Calculated properties

r2SCAN run on Ru4C [P-3m1, #164] finished: net moment = 0.00 μB per atom
r2SCAN+rVV10 run on AlTa3N6 [Ia-3] finished: net moment = 0.00 μB per atom
r2SCAN run on Ga2HfO5 [Cmc21] finished: net moment = 0.00 μB per atom
HSE06+D3 run on MnTiTe2 [P2_1/c, #14] finished: net moment = 0.00 μB per atom